DFT results

r2SCAN+rVV10 run on clean TiN(100), reaction Ru(acac)2(CO)2 → C12H13O6Ru* + H* (by C-H scission, with the H going to the surface's N; Ru(acac)2(CO)2 = bis(acetylacetonato)dicarbonylruthenium) at a full inhibitor layer of butanethiol (bound by BuSH → C4H9S* + ½ H2; 5.6 per nm²), less one molecule per cell,, surface cell area 1.78 nm² (remark: not checked against measurements; from a constrained structure, not a true saddle; its electronic state is in doubt; the reference layer relaxed to a lower form) finished: ETS − EIS, with the adsorbed state as initial state (IS) = 4.77 eV